DFT results

We ran transition-state theory on ωB97M-V//r²SCAN+rVV10 on the reaction [C6H6N]* + Ru(tmm)(CO)3 → [C6H6N]Ru(tmm)(CO)2* + CO (Ru(tmm)(CO)3 = tricarbonyl(trimethylenemethane)ruthenium) at a full inhibitor layer of aniline (bound by aniline + OH* → C6H6N* + H2O; 4.2 per nm²) on amorphous HfO<sub>2</sub> with 6.7×10¹⁴ OH/cm² (surface cell area 1.19 nm², p = 10 Pa) (remark: not checked against measurements; from a constrained structure, not a true saddle; one patch of a glass that a learned potential made; with estimated vibrations) and found that its log10 of the rate constant of the reaction from the adsorbed state in s⁻¹ (250 °C) is -27.3.

We ran r2SCAN on an O atom (bonded to 3 In and 1 Zn; 3.64 Å from the defect) at an O vacancy (charge 0; the missing O was bonded to 2 In and 1 Zn; nearest metals In at 1.7 Å, In at 1.9 Å, Zn at 2.1 Å, In at 3.4 Å and In at 3.5 Å) in non-crystalline In–Ga–Zn oxide with [In]:[Ga]:[Zn] = 10:1:1 (remark: not checked against measurements; a learned potential made the glass; it may ionize in a larger cell; with the core hole its sign may differ) and found that its initial-state O 1s binding-energy shift (relative to its element's mean in the defect-free film) is -0.50 eV and its initial-state O 1s binding-energy shift (relative to the same atom without the defect) is -0.20 eV.

When the gas-phase ion-pair formation e⁻ + AlEt2 → AlEt⁺ + C2H5⁻ + e⁻ is calculated with CCSD(T)//ωB97X-D3(BJ) (remark: not checked against measurements), the thermochemical threshold energy at 0 K is 9.42 eV.

When one HF molecule in low-density SiO<sub>2</sub> glass is calculated with transition-state theory on rev-vdW-DF2 on r²SCAN+rVV10 geometries (remark: not checked against measurements; the glass is a bond-switching model; may hold only below about 10^4 Pa; uncertain by an order of magnitude or more; a real film may be far more permeable; in some cells one of the path's saddles is unconfirmed, so the barrier may be too low, or a lower path may be missing), the log10 of the permeability in mol/(m s Pa) (dilute gas, 25 °C, median over 5 cells) is -12.1.